C3H5N3O8 in Cmc21, at 4 GPa | rVV10 | lowest optical-branch frequency at the BZ center (negative for an imaginary mode) 28.21 cm-1
Ga8Pb in No. 139 | SevenNet-l3i5 (machine-learned potential) | lowest optical-branch frequency at the BZ center (negative for an imaginary mode) -31.75 cm-1
HfTe2 in P-3m1 | PET-OMAD-S (machine-learned potential) | lowest optical-branch frequency at the BZ center (negative for an imaginary mode) 93.71 cm-1
Mg2Cd2S3Te in No. 160 | r2SCAN | lowest optical-branch frequency at the BZ center (negative for an imaginary mode) 33.55 cm-1
Ni2Ag2In5Bi in P3m1 | SevenNet-0 (machine-learned potential) | lowest optical-branch frequency at the BZ center (negative for an imaginary mode) 25.23 cm-1
Rb2KNF6 in Fm-3m | PBEsol | lowest optical-branch frequency at the BZ center (negative for an imaginary mode) 39.24 cm-1 | ε∞ (isotropic average) 2.737 | orientationally averaged refractive index in the long-wavelength limit 1.654 | signed birefringence (nε − nω) 0.000
La2FeSn in No. 62 | MACE-MPA-0 (machine-learned potential) (remark: doubtful: it relaxed to a cell whose proportions differ from the given one's by over 8%) | lowest optical-branch frequency at the BZ center (negative for an imaginary mode) 38.07 cm-1
C12H12CrO6 in No. 146, at 1.5 GPa | HSE06+D3(BJ) | lowest optical-branch frequency at the BZ center (negative for an imaginary mode) 83.79 cm-1
B4P3As in No. 160 | r2SCAN | lowest optical-branch frequency at the BZ center (negative for an imaginary mode) 143.7 cm-1 | ε∞ (isotropic average) 8.889 | orientationally averaged refractive index in the long-wavelength limit 2.982 | signed birefringence (nε − nω) 0.011
NbW3Co8 in No. 115 | SevenNet-l3i5 (machine-learned potential) | lowest optical-branch frequency at the BZ center (negative for an imaginary mode) 19.34 cm-1
Hg2Be4S3Se3 in No. 156 | MACE-MPA-0+D3(BJ) (machine-learned potential) | lowest optical-branch frequency at the BZ center (negative for an imaginary mode) 26.59 cm-1
Ga4Al3P3As4 in No. 44 | SevenNet-0 (machine-learned potential) | lowest optical-branch frequency at the BZ center (negative for an imaginary mode) 48.44 cm-1
AsAt3 in No. 148 | HSE06+D3(BJ) | lowest optical-branch frequency at the BZ center (negative for an imaginary mode) 34.90 cm-1
In4Te2SeS in R3m | rVV10 | lowest optical-branch frequency at the BZ center (negative for an imaginary mode) 19.98 cm-1
LiLa2TaO6 in No. 14 | MACE-MPA-0 (machine-learned potential) | lowest optical-branch frequency at the BZ center (negative for an imaginary mode) 57.07 cm-1
AgCdCO3H in No. 187 | SevenNet-0+D3(BJ) (machine-learned potential) | lowest optical-branch frequency at the BZ center (negative for an imaginary mode) -132.6 cm-1